Simulation summary

We ran PBE+U on cubic Tl2InCrF6 (Fm-3m) and found that its lattice parameter a is 9.076 Å. When monoclinic SbAs7 (Pm) (+1% biaxial strain in the (100) plane) is calculated with PBE+D3(BJ), the lattice parameter a is 6.632 Å, the unit-cell parameter b is 3.890 Å, the cell length c is 7.272 Å, the ρ is 6.032 g cm⁻³, the nearest-neighbor distance averaged over all atoms is 2.556 Å and the shortest Sb nearest-neighbour distance is 2.694 Å. When monoclinic PtPdNi2Si4 (Pm) is calculated with PBE, the lattice parameter a is 5.418 Å, the unit-cell parameter b is 3.462 Å, the cell length c is 5.884 Å, the ρ is 7.992 g cm⁻³, the nearest-neighbor distance averaged over all atoms is 2.362 Å and the cell angle beta (conventional cell) is 90.05 deg. We ran PBE on GaAlO3 (R3c) (-1% uniaxial strain along [0001]) and found that its lattice parameter a is 4.949 Å, its cell length c is 13.21 Å, its ρ is 5.143 g cm⁻³, its nearest-neighbor distance averaged over all atoms is 1.900 Å, its shortest O nearest-neighbour distance is 1.891 Å and its longest O bond length in the first coordination shell is 2.115 Å. We ran r2SCAN on hexagonal chromium disilicide and found that its lattice parameter a is 4.366 Å, its cell length c is 6.316 Å, its ρ is 5.167 g cm⁻³, its nearest-neighbor distance averaged over all atoms is 2.453 Å, its shortest Si nearest-neighbour distance is 2.452 Å and its longest Si bond length in the first coordination shell is 2.525 Å. In the lab, it shows a = 4.431, c = 6.371 Å (hexagonal) and a density of 4910 kg/m³ (C40). We ran PBEsol on trigonal IrCoNiSi6 (P3m1) (at 4.5 GPa) and found that its lattice parameter a is 3.819 Å, its cell length c is 9.425 Å, its ρ is 6.674 g cm⁻³, its nearest-neighbor distance averaged over all atoms is 2.296 Å and its mean Ir-site bond distance (CN = 8) is 2.415 Å. We ran rev-vdW-DF2 on WMoSe4 (P-3m1) and found that its lattice parameter a is 3.302 Å, its cell length c is 26.11 Å, its ρ is 8.022 g cm⁻³ and its nearest-neighbor distance averaged over all atoms is 2.543 Å. We ran r2SCAN on monoclinic ScAu2FeO4 (C2/m) (+0.5% biaxial strain in the (001) plane) and found that its lattice parameter a is 5.510 Å, its unit-cell parameter b is 3.159 Å, its cell length c is 12.18 Å, its ρ is 8.754 g cm⁻³, its nearest-neighbor distance averaged over all atoms is 2.055 Å and its shortest Fe nearest-neighbour distance is 2.065 Å.